Simulation summary

Calculations on a Zn atom (bonded to 4 O; 2.62 Å from the defect) at interstitial H (charge -1; as a hydroxyl; nearest metals Zn at 2.4 Å, Zn at 2.5 Å, Zn at 2.5 Å, Zn at 2.6 Å and Zn at 2.7 Å) in amorphous In-Zn-O with In:Zn = 1:5 with HSE06 on r2SCAN geometries (remark: such values missed their lab check; a learned potential made the glass; metals trap two of the electrons, and in HSE06 such forms are almost never as stable as charge +1; includes a lasting rearrangement of the glass; the sign means little, as η is near 1) yield a ⁶⁷Zn NQCC (C_Q) of -13.0 MHz. With r2SCAN, we obtain for a Zn atom (bonded to 4 O; 3.10 Å from the defect) at interstitial H (charge -1; as H on metal; nearest metals In at 1.8 Å, Zn at 2.0 Å, In at 2.8 Å, In at 2.9 Å and Ga at 2.9 Å) in amorphous InGaZnO_x (In/Ga/Zn molar ratio 2/1/1) (remark: such values missed their lab check; a learned potential made the glass; usually not the lowest form at this charge) a ⁶⁷Zn NQCC (C_Q) of 14.4 MHz and an electric field gradient asymmetry parameter of 0.50.